r²SCAN+rVV10 run on surface-hydroxylated (0001) α-Al2O3 (areal density of bridging OH = 15.3 nm⁻²), Br atom (bonded to Al; accepting an H bond from O; one of 3 alike) of intact adsorbed AlBr3, adsorption density 0.73 nm⁻² finished: bond length d(Br-Al) = 2.46 angstrom, acceptor···H separation in the H bond accepted from O–H = 2.27 angstrom, vertical position with respect to the top non-H surface atom prior to adsorption = 2.7 angstrom